Task: estimate the r2SCAN meta-GGA result for Ba2MgS2Br2 (space group I4/mmm) (+2% biaxial strain in the (100) plane, other dimensions held).
Answer: lowest zone-center optical phonon frequency (negative if imaginary) 45.51 1/cm, average ε_∞ 3.874 and zero-frequency electronic refractive index (directional average) 1.968

Q: What does HSE06 hybrid DFT give for NiSi (space group P4/nmm)?
A: The lowest zone-center optical phonon frequency (negative if imaginary) is 195.6 1/cm.